First-principles data

Task: estimate the PBEsol+U result for substitutional Cr on the vanadium site (Cr(V)) in gurimite (V2Ba3O8) (1-in-4 replacement).
Answer: net spin moment of the cell 1 μB and largest spin moment on one atom 1.126 μB

Q: What does PBEsol give for a neutral Te-on-Cd antisite (site 3 of 3) in Cd5ZnSe5Te [P3] (36-atom cell, from the pure elements)?
A: The formation energy is 2.63 eV.

Q: What does PBEsol give for a neutral Nb vacancy (site 2 of 2) in Ta4Nb2C3 [P3m1] (36-atom cell, from the pure elements)?
A: The formation energy is 5.20 eV.

Q: What does PBEsol give for neutral Cd on the Sn site (Cd(Sn)) in SnCd2O4 [C2/m, No. 12] (28 atoms per supercell)?
A: The mean outward shift of the defect site's first shell of neighbours is 0.141 Å and the largest shift of a host atom is 0.270 Å.

Q: What does rev-vdW-DF2 give for the (11-20) surface of YPt2Al [R-3m] (8.7 Å film)?
A: The density of states within about 0.2 eV of the Fermi level is 0.542 states/eV per atom.

Task: estimate the rev-vdW-DF2 result for Ba substituting for Sr in SrCaZn2Sn2 [P3m1] (1 in 4).
Answer: density of states within about 0.4 eV of the Fermi level 0.205 states/eV per atom

Q: What does PET-OMAD-S (machine-learned potential) give for ordered Ba0.5Sr0.5Cd1.5Hg0.5 [R3m, No. 160]?
A: The transverse speed of sound in a polycrystal is 1.496 km/s and the elastic Debye temperature is 164.4 K.

Task: estimate the r2SCAN result for the (001) surface of LuVO3 [Pnma] (5.1 Å film).
Answer: magnetic moment 0.40 μB per atom

Task: estimate the r2SCAN result for substitutional Cd on the Ga site (Cd(Ga)) (site 1 of 2) in ordered In0.375Ga0.25Al0.375As [Cm, No. 8] (1-in-6 replacement).
Answer: substitution energy 1.05 eV

Task: estimate the SOGGA result for neutral H at an interstitial site (H(i)) in Al9MoNbTa [Fmm2, No. 42] (36 atoms per supercell).
Answer: density of states within about 0.4 eV of the Fermi level 0.331 states/eV per atom

Q: What does LDA give for substitutional Sb on the Mo site (Sb(Mo)) (site 1 of 2) in Mo6BaTe6 [P-6, No. 174] (1-in-12 replacement) (remark: doubtful: the moment doesn't fit the electron count, so bands are partly filled on this k-mesh)?
A: The net spin moment of the cell is 0.517 μB and the largest spin moment on one atom is 0.066 μB.

Q: What does PBEsol+DMFT give for neutral Y on the Zn site (Y(Zn)) in ZnCo2Y2 [P4/mbm, No. 127] (30 atoms per supercell)?
A: The largest lasting moment of a d shell in the paramagnet is 0.236 μB and the largest instantaneous moment of a d shell is 1.424 μB.

Task: estimate the r2SCAN result for Ga5InSr5 [P-6m2, No. 187].
Answer: density of states within about 0.4 eV of the Fermi level 0.509 states/eV per atom

Q: What does PBEsol give for MnRh2Ga [Fm-3m]?
A: The density of states within about 0.4 eV of the Fermi level is 0.602 states/eV per atom, the spin polarisation near the Fermi level is 78.92 % and the largest spin moment on one atom is 3.405 μB.

Task: estimate the r2SCAN+SOC result for a (110)-oriented Au2Nb3 surface [I4/mmm, No. 139] (t_film = 9.5 Å).
Answer: work function 4.65 eV

Task: estimate the r2SCAN+D3(BJ)+SOC result for ZnNb [P4/nmm, No. 129].
Answer: density of states within about 0.4 eV of the Fermi level 0.790 states/eV per atom